Computed values

crystal  symmetry  system  theory  remark  result
Y3Pd4  #148  neutral Y-on-Pd antisite defect (site 2 of 3), 28-atom simulation cell  r2SCAN  -  DOS within ~0.4 eV of EF 0.551 states/eV per atom
ordered Si0.5Ge0.5C  #123  -  PBE  -  DOS within ~0.4 eV of EF 0.269 states/eV per atom
Ti3InO6  R3  -  revPBE  -  DOS within ~0.4 eV of EF 0.523 states/eV per atom; degree of spin polarisation around EF 70.35 %; max. atomic spin moment ms 0.928 μ_B
WTiTe3Se  -  sheet  r2SCAN  -  DOS within ~0.4 eV of EF 0.495 states/eV per atom
TaSnS4  #164  -  r²SCAN+D3(BJ)  -  DOS within ~0.4 eV of EF 0.279 states/eV per atom
Mg2Y Laves phase  -  Sr substituting for Y, 8.33% Sr-doped  PBEsol  -  DOS within ~0.4 eV of EF 1.075 states/eV per atom
PdNiGeSi  #4  Cu substituting for Ni, 1-in-8 replacement  r2SCAN  -  DOS within ~0.4 eV of EF 0.335 states/eV per atom
La4CuNiO8  #65  -  PBEsol  doubtful  DOS within ~0.4 eV of EF 0.367 states/eV per atom; degree of spin polarisation around EF -46.10 %
W2MoSi6  #69  neutral W vacancy defect, 27-atom simulation cell  BLYP  -  DOS within ~0.4 eV of EF 0.164 states/eV per atom
Nb2CN  #166  Ti substituting for Nb, 12.5% Ti-doped  r²SCAN+SOC  -  DOS within ~0.4 eV of EF 0.296 states/eV per atom
Fe6Co4NiPd  I4/mmm  -  PW91  -  DOS within ~0.4 eV of EF 0.779 states/eV per atom; degree of spin polarisation around EF -60.06 %; max. atomic spin moment ms 2.917 μ_B
W7Ta  P-4m2  -  PBE  -  DOS within ~0.4 eV of EF 0.483 states/eV per atom